Compound	Case	Theory	Remark	NQCC C_Q for Ga-71 [MHz]
amorphous In-Ga-Zn oxide (In:Ga:Zn = 3:1:2)	Ga atom (bonded to 4 O; 3.82 Å from the defect) at an O vacancy (charge 0; the missing O was bonded to 1 In and 3 Zn; nearest metals In at 1.7 Å, Zn at 2.0 Å, Zn at 2.3 Å, Zn at 2.5 Å and Zn at 3.4 Å)	HSE06 on r2SCAN geometries	such values missed their lab check; a learned potential made the glass; it may ionize in a larger cell	16.1
amorphous In-Ga-Zn-O (In:Ga:Zn = 4:2:3)	Ga atom (bonded to 4 O; 2.66 Å from the defect) at interstitial H (charge -1; as a hydroxyl; nearest metals Zn at 2.7 Å, Ga at 2.7 Å, Zn at 2.7 Å, In at 2.8 Å and In at 3.0 Å)	HSE06 on r2SCAN geometries	such values missed their lab check; a learned potential made the glass; metals trap two of the electrons, and in HSE06 such forms are almost never as stable as charge +1; includes a lasting rearrangement of the glass; the sign means little, as η is near 1	23.7